Simulation summary

Ta<sub>2</sub>Fe<sub>3</sub>Pt<sub>4</sub> [C2/m] by r2SCAN → elastic constant (C44) 125 GPa, elastic constant (C55) 80.7 GPa, elastic constant (C66) 132 GPa, elastic constant (C15) -0.3 GPa, elastic constant (C25) 6.1 GPa, elastic constant (C35) -38.2 GPa
La<sub>2</sub>Ni<sub>4</sub>SnP<sub>3</sub> [P-4m2] by r2SCAN → permittivity at 633 nm (ε1) 2.9, permittivity at 633 nm (ε2) 15